## bare Pt(111), H2O adsorbed on a full inhibitor layer of (dimethylamino)trimethylsilane (bound by SiMe3(NMe2) → SiC5H14N* + ½ H2; 1.8 per nm²), 1.67 nm² cell
transition-state theory on optB88-vdW//r²SCAN+rVV10 results
remark: r2SCAN+rVV10 missed its lab check on layers' densities and losses
activation energy for molecular desorption from the Arrhenius equation at 250 °C: 0.27 eV
log10 of the rate constant for non-dissociative desorption in s⁻¹ at 150 °C: 11.7
log10 of the rate constant for non-dissociative desorption in s⁻¹ at 250 °C: 12.4
log10 of the rate constant for non-dissociative desorption in s⁻¹ at 350 °C: 12.8
log10 of the rate constant for non-dissociative desorption in s⁻¹ at 450 °C: 13.0

## Cu, substitutional rhodium impurity (Rh_{Cu})
PBEsol results
remark: this method missed its lab check
V_rel: 2.9 Å3
slope of the defect formation energy versus biaxial strain in the (111) plane (tensile positive): -39 meV/%
∂E_form/∂ε for [100] uniaxial loading with free lateral relaxation, tensile strain positive: -5 meV/%

## ZnO (P63mc) with Se on 6.25% of the O sites (2.6×10²¹ cm⁻³), periodic array of neutral dopants, at the undoped r2SCAN lattice, no spin-orbit coupling
TASK on r²SCAN geometries results
remark: not checked against measurements
M_rms·V_cell for dopant scattering of electrons (q = 0.60 Å⁻¹, states 1.05 eV from E_c): 57 eV Å³

## dissociative (e,2e) reaction of gas-phase SiH(OSiH3) leading to neutral Si(OSiH3) and the H⁺ ion
r²SCAN-D4//ωB97X-D3(BJ) results
remark: not checked against measurements
minimum energy thermochemically required for the reaction at 0 K: 16.61 eV

## Al2La (space group Fd-3m), vacancy on the aluminum sublattice (V_{Al})
RPBE + dilute-defect thermodynamics with r²SCAN vibrations results
remark: the same calculation in r2SCAN missed its lab check on diffusion in compounds
base-10 logarithm of the equilibrium number of defects per lattice site at 400 °C in the stoichiometric compound: -9.6
log10 c_eq (per lattice site) at 400 °C, Al-rich by 0.2 at.%: -12.3
log10 c_eq (per lattice site) at 400 °C, La-rich by 0.2 at.%: -6.4

## amorphous mixed oxide of indium, gallium and zinc in the atomic proportions 1:2:1, Ga atom (neighbours O at 1.85, 1.89, 2.06 and 2.08 Å; H at 1.69 Å; nearest metal Zn at 2.88 Å; 1.69 Å from the defect) at an O vacancy holding one H (charge 0; as H on metal; the missing O was bonded to 2 In, 1 Ga and 1 Zn; nearest metals In at 1.7 Å, Zn at 1.9 Å, Ga at 2.5 Å, In at 2.7 Å and Zn at 3.9 Å)
HSE06 on r²SCAN geometries results
remark: a learned potential made the glass; this form is never the stable one in HSE06
local s spin magnetization inside the PAW sphere: 0.027 electrons
p component of the local spin magnetization in the PAW sphere: 0.030 electrons
atomic d spin population ρ_d within the PAW radius: 0.008 electrons

## amorphous HfO2 with 6.7 OH per nm², surface Hf atom (bonded to 6 O, and to I of the adsorbate; 3.3 Å below the adsorbate-free surface's top heavy atom) beside intact adsorbed EtI, coverage 0.84 per nm²
HSE06 ΔSCF on r²SCAN+rVV10 geometries results
remark: its lab check passed, but had no case like this; one small patch, and a learned potential made the glass; less sure for a transition metal in a compound
XPS chemical shift of Hf 4f7/2 from the substrate component: 0.25 eV

## amorphous In-Ga-Zn oxide (In:Ga:Zn = 3:1:1), O atom (bonded to 3 In; 2.37 Å from the defect) at interstitial H (charge +1; as a hydroxyl; nearest metals In at 2.5 Å, In at 2.8 Å, In at 2.9 Å, In at 3.1 Å and In at 3.1 Å)
r²SCAN results
remark: not checked against measurements; a learned potential made the glass; without the cell's charged background, about 0.2 eV higher per unit of positive charge; with the core hole its sign may differ
O 1s binding energy shift in the initial-state approximation, relative to the O mean in the pristine film: 0.46 eV
change in the atom's initial-state O 1s binding energy on introducing the defect: 0.31 eV